Computed values

| Compound | Symmetry | Functional | Theoretical density [g/cm^3] | Energy above the lowest-energy combination of other phases [meV/atom] | Cohesive energy Ec [eV/atom] | expt. |
|---|---|---|---|---|---|---|
| LuHBr2 | P63/mmc | DFT (PBE) | 5.67 | -8 | 3.75 | - |
| mercury difluoride | #62 | DFT (r2SCAN) | 10.19 | 9 | 2.35 | HgF2 (Fm-3m): cohesive energy = 2.25 eV per atom (heats of formation) |
| SiC | Aem2 | DFT (PBE) | 2.97 | 165 | 6.25 | SiC (alpha, wurtzite, P63mc): density = 3.21 g/cm³ (300 K); SiC (phase not stated): cohesive energy = 1185 kJ/mol, or 6.141 eV per atom |
| BaPa2O6 | #164 | DFT (r2SCAN) | 8.64 | -24 | 7.33 | - |